According to DD-RSH-CAM, the Sc(B) defect in Al7BN8 (space group Cm) (alloy with an ordered atomic arrangement) (remark: this charge state isn't settled) has a Sc–N nearest-neighbour bond length for charge 0 of 2.06 Å, an off-center distance of the Sc dopant, charge state 0 of 0.17 Å, a Sc–N nearest-neighbour bond length for charge -2 of 2.05 Å, an off-center distance of the Sc dopant, charge state -2 of 0.16 Å, a Sc–N nearest-neighbour bond length for charge -4 of 2.04 Å and an off-center distance of the Sc dopant, charge state -4 of 0.15 Å.